We ran one-shot HSE06 on r²SCAN+rVV10 orbitals and geometries on a vacuum-separated Hf0.5Zr0.5O2 (011) slab containing 8 cation layers and constructed from the monoclinic structure (space group P21/c) (alternating Hf and Zr planes, 1 O per surface per 38 Å² cell replaced by 2 Cl each) (remark: this method missed its lab check; the k-mesh can miss a band edge) and found that its ionisation energy (from the bulk band edge, face with the higher vacuum level) is 9.50 eV and its ionisation energy (from the bulk band edge, face with the lower vacuum level) is 9.46 eV.
We ran one-shot HSE06 on r²SCAN+rVV10 orbitals and geometries on an unsupported 5-cation-layer (111) slab cleaved from ferroelectric o-HfO2 (Pca21) (bulk P along [001], NH-substituted surfaces (4 O replaced per 45 Å² on each)) (remark: not checked against measurements; sensitive to the arrangement of H; the k-mesh can miss a band edge) and found that its ionisation energy (polarization's positive face) is 4.39 eV, its ionisation energy (polarization's negative face) is 5.81 eV and its computed band gap (counting any surface states) is 3.53 eV.